Crystal, Case, Functional, Remark, Result
bare W(110), "reaction HfCl4 → HfCl3* + Cl* at a full inhibitor layer of isopropanol (bound by iPrOH → C3H7O* + ½ H2; 4.0 per nm²), 1.48 nm² cell", r2SCAN+rVV10, "not checked against measurements; the inhibitors move aside, over an unknown barrier; the top may be a constrained point on the way into the layer", "ΔE‡ relative to the separated reactants 0.33 eV; change in transition-state energy due to the inhibitor (inhibited − uninhibited, most favorable site on each) 3.35 eV"
bare Ru(0001), "reaction Ru(EtCp)2 → C14H17Ru* + H* (by C-H scission; Ru(EtCp)2 = bis(ethylcyclopentadienyl)ruthenium) at a full inhibitor layer of trimethylamine (bound by NMe3 → C3H8N* + ½ H2; 3.2 per nm²), less one molecule per cell,, 1.57 nm² cell", rev-vdW-DF2//r2SCAN+rVV10, not checked against measurements, "ΔE‡ relative to the separated reactants -0.28 eV; activation energy Ea referenced to the adsorbed state 0.54 eV; change in transition-state energy due to the inhibitor (inhibited − uninhibited, most favorable site on each) 1.56 eV; energy of the adsorbed products relative to the separated reactants -0.84 eV"
amorphous Si3N4 with 4.3×10¹⁴ cm⁻² NH2 and 4.3×10¹⁴ cm⁻² NH, "reaction RuO4 → RuO4* (in which the surface's Si-N bond parts) at a full inhibitor layer of butanoic acid (bound by nPrCOOH + NH2* → C4H7O2* + NH3; 4.3 per nm²), less one molecule per cell,, in-plane cell area 1.16 nm²", r2SCAN+rVV10, "not checked against measurements; from a constrained structure, not a true saddle; its edge-sharing tetrahedra may be unusually reactive; one patch of a glass that a learned potential made; other bonds change too; the slab has a lower form", "ΔE‡ relative to the separated reactants 3.99 eV; activation energy Ea referenced to the adsorbed state 4.50 eV; change in transition-state energy due to the inhibitor (inhibited − uninhibited, most favorable site on each) 3.59 eV"
amorphous SiO2, "reaction Si-O + CH3OH → Si-OCH3 + H-O of one molecule with one Si-O bond, mean over 3 typical bonds", PBE0-D3(BJ) on r2SCAN+rVV10 geometries, "barely checked against measurements; a learned potential made the glass; probably about 0.2 eV too low, to judge by coupled cluster on molecules", ΔE‡ (relative to the separated gas molecule and glass) 1.38 eV; transition-state energy above the molecule's lowest state beside the bond 1.55 eV
amorphous HfO2 with 6.7 OH per nm², "reaction O-H* + Hf(MeCp)2Me2 → O-Hf(MeCp)Me2* + MeCpH (Hf(MeCp)2Me2 = dimethylbis(methylcyclopentadienyl)hafnium) at a full inhibitor layer of acetic acid (bound by AcOH + OH* → C2H3O2* + H2O; 6.7 per nm²), less one molecule per cell,, 1.19 nm² cell", HSE06-D3(BJ)//r2SCAN+rVV10, "not checked against measurements; a higher saddle may lie on the way; a surface atom is drawn up, over an unknown barrier; from a constrained structure, not a true saddle; one patch of a glass that a learned potential made; the true top may be higher", "ΔE‡ relative to the separated reactants 1.69 eV; activation energy Ea referenced to the adsorbed state 2.52 eV; change in transition-state energy due to the inhibitor (inhibited − uninhibited, most favorable site on each) 1.86 eV"
amorphous Al2O3, "reaction Al-O + HF → Al-F + H-O of one molecule with one Al-O bond, at one 1.85 Å bond picked for a low transition state, with the attacked Al bonded to 5 O, and the leaving O to 3 Al at angles of 92° and 145° to the bond", rev-vdW-DF2 on r2SCAN+rVV10 geometries, "barely checked against measurements; a learned potential made the glass; probably about 0.2 eV too low, to judge by coupled cluster on molecules; the search is unsure in glasses with a metal; the attacked bond doesn't fully break", ΔE‡ (relative to the separated gas molecule and glass) -0.30 eV; transition-state energy above the molecule's lowest state beside the bond 0.08 eV
clean (100)-oriented TiN surface, "reaction Ru(PhEt)(Et-chd) → Ru(PhEt)* + Et-chd* (Ru(PhEt)(Et-chd) = (1-ethyl-1,4-cyclohexadiene)(ethylbenzene)ruthenium) at a full inhibitor layer of aniline (bound by aniline → C6H6N* + ½ H2; 4.5 per nm²), less one molecule per cell,, in-plane cell area 1.78 nm²", r2SCAN+rVV10, "not checked against measurements; a higher saddle may lie on the way; from a constrained structure, not a true saddle", "ΔE‡ relative to the separated reactants 1.71 eV; change in transition-state energy due to the inhibitor (inhibited − uninhibited, most favorable site on each) 1.60 eV"